DFT results

Task: estimate the RPBE//rev-vdW-DF2 result for the reaction Ir(Me-amd)(CO)2* → Ir(Me-amd)(CO)* + CO* on Ir(111) (Me-amd: N,N'-dimethylacetamidinate) (remark: this method puts whole depositions too far uphill).
Answer: reaction energy with each species adsorbed separately 0.11 eV

Task: estimate the PBEsol on rescaled r2SCAN geometries result for an isolated 0.47 nm thick (111) slab of cubic elemental silver (Fm-3m) (2-atomic-layer-thick film).
Answer: N(E_F) 0.290 states/(eV atom)

Task: estimate the r2SCAN+rVV10 result for a neutral P atom on Si's site in hydrogen-passivated silicon (001) surface with 2×1 periodicity (2.36 nm² simulation cell).
Answer: average P–host bond length in the topmost atomic layer 2.33 Å, average P–host bond length for P in the second atomic layer 2.34 Å, mean length of the P atom's bonds to the host (in the third atomic layer (between the dimer rows)) 2.38 Å, mean length of the P atom's bonds to the host (in the third atomic layer (under a dimer row)) 2.32 Å, mean length of the P atom's bonds to the host (in the fourth atomic layer (between the dimer rows)) 2.37 Å and mean length of the P atom's bonds to the host (in the fourth atomic layer (under a dimer row)) 2.32 Å

Task: estimate the ωB97M(2)//PBE0-D3(BJ) result for the gas-phase reaction CH3C(CH2)NC(CH3)NC(CH3)CH3 → CH3C(CH3)NC(CH3)NH + CH2CCH2 (remark: not checked against measurements).
Answer: Δ_rH(298 K) 145.8 kJ mol⁻¹

Task: estimate the r2SCAN+rVV10//rev-vdW-DF2 result for adsorbed layer of N atoms on Co/Si-terminated CoSi2(110) (periodic surface cell of 1.21 square nanometres) (remark: not checked against measurements; the surface itself rearranges; lies above a mixture of thinner and denser layers in rev-vdW-DF2; may be far too high, as forms that rebuild the surface were set aside).
Answer: integral formation energy per adsorbate at 13.2 nm⁻², referred to gaseous N2 -0.66 eV

Q: What does transition-state theory on optB88-vdW//r2SCAN+rVV10 give for the reaction Ru(chd)(CO)2* + H2 → Ru(chd)(CO)2(H2) (which leaves the surface) on amorphous Si3N4 with 4.3 NH2 and 4.3 NH per nm², carrying the product of Ru(chd)(CO)3 → Ru(chd)(CO)2* + CO (1.16 nm² cell, gas at 10 Pa) (remark: not checked against measurements; its edge-sharing tetrahedra may be unusually reactive; one patch of a glass that a learned potential made; the slab has a lower form)?
A: The log10(r_net / s⁻¹) per site at 150 °C, competing reactions neglected is -4.0, the log10(r_net / s⁻¹) per site at 250 °C, competing reactions neglected is -2.4, the log10(r_net / s⁻¹) per site at 350 °C, competing reactions neglected is -1.3 and the log10(r_net / s⁻¹) per site at 450 °C, competing reactions neglected is -0.5.

Q: What does HSE06 give for a vacant Si site near the interface between a pseudomorphic Si0.75Ge0.25 layer and its Si(001) substrate (0.7 Å into the Si from interface 1, at a site bonded to 4 Si, Fermi level at the VBM of Si0.75Ge0.25, against Si) (remark: one site in one model; a nearby site is lower; a lower state of another sort isn't counted; not checked against measurements)?
A: The formation energy (q = +2) is 4.43 eV, the formation energy (q = +1) is 4.21 eV, the formation energy (q = 0) is 4.13 eV and the formation energy (q = -1) is 4.59 eV.

Q: What does r2SCAN give for Al at the symmetric [1-100] tilt grain boundary with (11-22) boundary plane in hcp Ru (solute on the most highly compressed Ru site, 0.95 nm² of boundary per solute atom) (remark: this method missed its lab check)?
A: The segregation energy from substitutional solution in bulk ruthenium (negative when the solute is bound) is -0.12 eV.

Task: estimate the optB88-vdW//rev-vdW-DF2 result for AlCl/Al3Sc(111), Al/Sc-terminated surface (periodic surface cell of 1.16 square nanometres) (remark: not checked against measurements).
Answer: coverage-averaged adsorption energy at 0.9/nm², per adsorbate, negative when stable -1.95 eV and coverage-averaged adsorption energy at 10.3/nm², per adsorbate, negative when stable -1.90 eV

Task: estimate the CCSD(T)//ωB97X-D3(BJ) result for gaseous Ni(NH3) (name: amminenickel) (remark: not checked against measurements).
Answer: vertical detachment energy of the anion (weakly bound fragments) 1.40 eV

Q: What does B2GP-PLYP-D3(BJ)//ωB97X-D3(BJ) give for gaseous Y(EtCp) (name: (ethylcyclopentadienyl)yttrium) (remark: not checked against measurements; a ground state's spin is unsure)?
A: The vertical IE is 5.42 eV, the adiabatic ionization energy (rearranged cation) is 5.29 eV and the vertical electron affinity EA_v is 0.22 eV.

Task: estimate the r2SCAN on HSE06 geometries result for a complex of antisite gallium on the zinc sublattice and an oxygen self-interstitial in monoclinic indium gallium zinc oxide (P2/m) (Ga and Zn ordered in rows, charge 0, spin 1/2, about C1 symmetry, nucleus: In with 6 O at 2.15 to 2.23 Å, 3.49 Å from the atom with the most spin) (remark: this charge is never the stable one).
Answer: C_Q(¹¹⁵In) 139 MHz and net spin within the atom's Voronoi cell 0.000 electrons

Q: What does harmonic transition-state theory on RPBE//rev-vdW-DF2 give for the reaction Rh(C2H4)2(Cp)* + O* → Rh(C2H4)2* + cyclo[CH(O)CHCHCHCH]* on Rh(211) (remark: a pose with a barely broken bond is lower; the barrier may be far too high, as the path may not begin at the reactant's lowest pose; only an estimate, as no saddle converged)?
A: The log10 of the backward rate constant in site⁻¹ s⁻¹ at 300 °C and unit coverages is -0.9.

Q: What does scalar-relativistic LDA give for an isolated neutral Sc–Se atom pair (pair energy minus the sum of the isolated-atom energies, lowest state found) (remark: not checked against measurements)?
A: The interatomic potential at 0.6 Å is 697.0 eV, the interatomic potential at 0.7 Å is 425.0 eV, the interatomic potential at 0.8 Å is 271.5 eV, the interatomic potential at 0.9 Å is 175.3 eV, the interatomic potential at 1 Å is 112.2 eV and the interatomic potential at 1.1 Å is 71.54 eV.

Task: estimate the r2SCAN+rVV10 result for wurtzite GaN with 16.7% Lu on the cation sublattice ((0001) epitaxial film, biaxial strain of +1%, alloy modelled by one Ga40Lu8N48 SQS, spatially uniform P reversal passing through hexagonal BN-like layers) (remark: not checked against measurements).
Answer: polarization switching barrier 405.5 meV per formula unit, energy of the switched state referenced to the as-built state, dopants staying on the same sites 1.1 meV per formula unit and ferroelectric polarization P_s along c, half of the total reversal 2P_s 118.7 μC cm⁻²

Q: What does LAK give for hexagonal HfBeSi (P6_3/mmc) (at the r2SCAN equilibrium geometry)?
A: The mean Fermi velocity v_F is 6.79 ×10⁵ m/s.